Computed values

SeZr2 [#164] by DFT-LDA (remark: without LO-TO splitting) -> highest-frequency Γ mode without LO–TO splitting 246 1/cm